First-principles data

compound, space group, method, remark, enthalpy of formation [eV/atom]
Ti4GeSi7, P4mm, PBEsol, -, -0.45
ScAu2Si2, I4/mmm, LDA, doubtful: it includes the strain energy of another functional's geometry, -0.46
Sr2ScNbO6, Fm-3m, LDA, doubtful: it includes the strain energy of another functional's geometry, -3.63
Mg2NbN3, Cmcm, r2SCAN, -, -1.23
PtPbPO6, P312, MACE-MPA-0 (machine-learned potential), -, -1.38
Sc4NS3, Cmmm, HSE06, -, -1.99
Ca2CdSi, Fm-3m, vdW-DF-cx, -, -0.43
TiPd2Sn, I4/mmm, MS1, -, -0.73